Computed values

Within r2SCAN, Zn₂Mg₃Ba (P6/mmm) is found to have a magnetic moment per atom of 0.00 μB per atom. Na₂K₁₃Te (P-3m1) was studied in r2SCAN, where its average volume per atom equals 70.6 Å³ per atom. NaCoAs (P4/nmm) was studied in r2SCAN, from the Fermi surface, where its directionally averaged Drude plasma energy equals 2.77 eV. wurtzite AlSb (P6₃mc) (temperature: 300, bands: hse06, carriers: holes, doping: 19) was studied in strained cells' stresses (r2SCAN), where its input longitudinal modulus for the AMSET calculation equals 98 GPa. Within r2SCAN+DMFT at 600 K with a fixed double counting, D03 AlFe₃ (double counting: fixed, bands: r2scan, kelvin: 600) is found to have a change in resistivity ρ on lowering the assumed scattering rate from Γ to Γ/10 of 8 %, a thermoelectric power factor S²σ of the paramagnetic phase at 600 K from DMFT of 3.4 μW/(cm K²) and an electronic thermal conductivity κ_e in the paramagnetic state at 600 K from DMFT of 7.0 W/(m K). Within r2SCAN, CoSbTe (Pca2₁) is found to have a computed bandgap energy of 0.33 eV. Within r2SCAN, Tl₂Sb₂O₉P₂ (P1) is found to have a density of 5.06 g/cm³ and a cohesive energy of the solid of 4.57 eV atom⁻¹. Zr₂Sc (R-3m) was studied in r2SCAN, where its shear modulus G equals 37 GPa and its modulus of elasticity equals 97 GPa. AuScLi(110) (Cmcm) was studied in r2SCAN+rVV10, where its surface energy γ equals 1.12 J m-2. In₂AgNaSe₄ (R3m) was studied in HSE06, where its computed bandgap energy equals 1.02 eV. Within HSE06, WHfCu₅LiTe₈ (Imm2) is found to have a magnetic moment per atom of 0.00 μB per atom. Within r2SCAN, Ni₈CuF₂₄ (P1) (remark: the magnetic order is undecided) is found to have a max. atomic moment of 1.73 Bohr magnetons, a μ_0M of 0.16 T, an absolute value of the spin polarization at E_F of 100 % and an energetic preference for ferromagnetism over the lowest-lying alternative ordering of -28 meV per magnetic atom. Within Boltzmann equation in PET-MAD, on a structure that the potential relaxed and DFT didn't, Cs₂GeO₃ (Cmce) (temperature: 300) is found to have a MLIP-BTE ⟨κ_lat⟩ at room temperature of 0.89 W/(m K), a κ_ph at room temperature along the most thermally conductive direction, from the BTE using a machine learning potential (MLP) of 1.39 W/(m K), a lattice thermal conductivity along the least conductive direction at room temperature (BTE, machine-learned potential) of 0.59 W/(m K), a κ_L anisotropy (max/min) at room temperature from the phonon BTE with an ML potential of 2.35, an average lattice thermal conductivity without isotope scattering at room temperature from the Boltzmann transport equation with a machine-learned interatomic potential of 0.89 W/(m K) and an average phonon linewidth-to-frequency ratio at room temperature from the Boltzmann transport equation with a machine-learned interatomic potential of 5.17 %. Li7V2O6F3 (C2/m) was studied in harmonic phonons (r2SCAN+U, with PBEsol+U's Born charges), where its softest zone-centre optic mode frequency (r²SCAN+U, negative when imaginary) equals 80 cm-1, its average phonon frequency (r2SCAN+U) equals 372 cm-1, its r2SCAN+U ZPE equals 69.1 meV atom⁻¹, its highest r2SCAN+U phonon frequency equals 790 cm-1 and its harmonic volumetric heat capacity at 298 K (r2SCAN+U) equals 3.76 MJ/(m³·K). Within an independent-particle absorption spectrum (r2SCAN, shifted to HSE06's gap), Mg₂AsN₃ (Cmc2₁) is found to have a computed optical absorption edge minus bandgap of 0.19 eV, an optical birefringence at 589 nm of 0.034 and an index of refraction at 589 nm of 2.10. Within r2SCAN, CaSn5 (P-3m1) is found to have a density of 6.50 g/cm³, a decomposition energy ΔE_d (compound minus competing phases) of 136 meV atom⁻¹, a cohesive energy of the solid of 3.20 eV atom⁻¹ and a density of states at the Fermi energy of 0.35 per eV per atom.